| Formula | Space group | Case | measured | Functional | Remark | Result |
|---|---|---|---|---|---|---|
| Ba4Cu2Sc2O9 | Fmmm | - | - | r²SCAN+U | - | calculated minimum direct band gap 1.11 eV |
| CoMnSn | Pmmn | spin polarization neglected | - | DFT (r2SCAN) | - | volume per atom 14.1 Å3/atom |
| NiSeSn | P213 | - | - | r²SCAN+rVV10 | - | bulk modulus 103 GPa |
| PbPtS3 | Pnma | - | - | hybrid DFT (HSE06) | - | calculated minimum direct band gap 1.23 eV |
| CuGd2O6Ti | P21/m | - | - | r²SCAN+U | - | bulk modulus 178 GPa |
| PtN2 | Pa-3 | - | - | DFT (r2SCAN) | - | mass per unit volume 13.23 g/cm^3; energy above the convex hull of competing phases 359 meV/atom; energy of cohesion 4.74 eV/atom |
| Cs2Hg3Se6Si | C2/c | temperature: 300 | - | Boltzmann equation in PET-MAD, on a structure that the potential relaxed and DFT didn't | - | average fractional linewidth Γ/ω at T = 300 K from the phonon BTE with an ML potential 13.53 % |
| I3Ru(010) slab | Pmmn | - | - | r²SCAN+rVV10 | - | γ_surf 0.15 J/m² |
| O6Pb2TiZr | P4mm | - | - | DFT (r2SCAN) | or more | electron effective mass in the heaviest direction 50 m0 |
| O12WY6 | R-3 | - | O12WY6 (Fm-3m): density 6000 kg/m³, or 6 g/cm³ | DFT (r2SCAN) | - | mass per unit volume 5.89 g/cm^3; energy above the convex hull of competing phases -9 meV/atom; energy of cohesion 7.14 eV/atom |
| Al2MgN4Si | Pmn21 | temperature: 300 | - | Boltzmann equation in r²SCAN | - | orientation-averaged phonon thermal conductivity at 300 K from r²SCAN Boltzmann transport calculations 101.88 W/(m·K); lattice thermal conductivity along the least conductive direction at 300 K (r2SCAN) 98.4 W/(m·K); κ_ph anisotropy ratio (max/min, 300 K, r2SCAN-BTE) 1.08; r2SCAN BTE mode-averaged phonon linewidth normalized by frequency at 300 K 0.30 %; wave-like tunneling fraction of the lattice thermal conductivity at 300 K from the Boltzmann transport equation with r2SCAN 0.00 % |
| FKNbO2(103) slab | P4/mmm | - | - | DFT (r2SCAN) | - | γ_surf 0.72 J/m² |
| CdO2Zn | I-42d | - | - | r²SCAN+rVV10 | - | volume per atom 13.7 Å3/atom |
| AlGaRb2Sn4 | P21 | - | - | hybrid DFT (HSE06) | - | calculated minimum direct band gap 0.99 eV |
| BiKP2Se6 | P21 | - | - | G0W0 with spin-orbit coupling | - | calculated VBM–CBM gap 2.27 eV |
| MgTi3N4 | Pm-3m | - | - | DFT (PBEsol) | - | magnetization M 0.00 μB/atom |